According to DFT-r2SCAN, orthorhombic Na2PtSe2 in Cmc21 has a magnetic moment of 0.00 μB/atom.
According to DFT-r2SCAN, monoclinic Tl2HgS2 in C2/m has a magnetic moment of 0.00 μB/atom.
According to DFT-r2SCAN, La3In4Ge in I4/mcm has a magnetic moment of 0.00 μB/atom.
At the DFT (LDA) level, trigonal Zr2BI2 in P-3m1 shows a magnetic moment of 0.00 μB/atom.
According to DFT-HSE06, monoclinic Sr2ZnTeO6 in C2/m has a magnetic moment of 0.00 μB/atom.
According to DFT-HSE06, perovskite CdSnO3 has a magnetic moment of 0.00 μB/atom.
According to DFT-r2SCAN, CaZnAl2 in Cmcm has a magnetic moment of 0.00 μB/atom.
At the DFT-r2SCAN level, cubic Na6H2TeS in Fm-3m shows a magnetic moment of 0.00 μB/atom.
At the DFT-HSE06 level, CsRbP2S6 in Imm2 shows a magnetic moment of 0.00 μB/atom.
At the r2SCAN+rVV10 level, hexagonal HgTaS2 in P-6m2 shows a magnetic moment of 0.00 μB/atom.
According to r2SCAN+rVV10, orthorhombic TiNiSi in Pnma has a magnetic moment of 0.00 μB/atom.
At the DFT-r2SCAN level, rhombohedral Ga5Si11As4 in R3m shows a magnetic moment of 0.00 μB/atom.
At the r2SCAN+rVV10 level, monoclinic Cd2ZnTeO6 in P21/c shows a magnetic moment of 0.00 μB/atom.
According to r2SCAN+rVV10, rock-salt ScP in Fm-3m has a magnetic moment of 0.00 μB/atom.
At the r2SCAN+rVV10 level, α-ThSi2-type LaGe2 shows a magnetic moment of 0.00 μB/atom.
At the HSE06+D3 level, orthorhombic ordered SnSe0.5S0.5 in Pmc21 shows a magnetic moment of 0.00 μB/atom.
According to DFT-PBE, orthorhombic NbPdSi in Pnma has a magnetic moment of 0.00 μB/atom.
According to DFT-PBEsol, cubic LuScPt2 in Fm-3m has a magnetic moment of 0.00 μB/atom.
According to DFT-r2SCAN, rhombohedral ordered Cs0.5Na0.5N3 in R-3m has a magnetic moment of 0.00 μB/atom.
At the DFT-r2SCAN level, cubic CuBe2 in Fd-3m shows a magnetic moment of 0.00 μB/atom.
According to DFT-r2SCAN, tetragonal TiTa4C5 in I4/m has a magnetic moment of 0.00 μB/atom.
According to r2SCAN+U, rhombohedral CaNiO2 in R-3m has a magnetic moment of 0.00 μB/atom.
At the rev-vdW-DF2 level, monoclinic ordered In0.5Ga0.5Se in Cm shows a magnetic moment of 0.00 μB/atom.
According to r2SCANh, Ge2BiP3 in Pnma has a magnetic moment of 0.00 μB/atom.
According to DFT-r2SCAN, trigonal ZnHfN2 in P3m1 has a magnetic moment of 0.00 μB/atom.
At the r2SCAN+rVV10 level, cubic LiGaH4 in P-43m shows a magnetic moment of 0.00 μB/atom.
At the DFT-r2SCAN level, monoclinic Ba(H2O2)2(O2) in C2/c shows a magnetic moment of 0.00 μB/atom.
At the DFT-r2SCAN level, tetragonal Li6MoN4 in P42/nmc shows a magnetic moment of 0.00 μB/atom.
According to r2SCAN+rVV10, trigonal Mg2Ru(CN)6 in P-31m has a magnetic moment of 0.00 μB/atom.
At the DFT-r2SCAN level, orthorhombic Yb2InPb2 in Cmmm shows a magnetic moment of 0.00 μB/atom.
At the r2SCAN+rVV10 level, cubic ordered Cs0.5Na0.5F in Fm-3m shows a magnetic moment of 0.00 μB/atom.
At the r2SCAN+rVV10 level, orthorhombic BaIn2Br4 in Pmmn shows a magnetic moment of 0.00 μB/atom.